Formula, Space group, Case, Functional, Remark, Magnetic moment [μB/atom], measured
Ni3Co3Ru2, No. 115, -, GGA-PBE, -, 1.1, -
Y2Fe2CuNi6Pt, P-6m2, 1 + 1 superlattice, r²SCAN, -, 0.7, -
HfZrCr2C2N2, P3m1, 1 + 1 superlattice, PW91, not the ground state, 0.4, -
ordered CoGe0.5Si0.5, No. 11, -, SCAN, -, 0.2, -
NiFeSeTe, No. 187, 4/4 superlattice, GGA-PBE, -, 0.6, -
Cu2Ni2PtCo, No. 156, 1/1 superlattice, GGA-PBEsol, -, 0.5, -
PdCuNi2Co2, No. 156, 1/1 superlattice, GGA-PBE, -, 0.8, -
GdN (gadolinium mononitride), No. 225, -, HSE, -, 3.5, saturation moment per atom = 3.3 μB (0 K)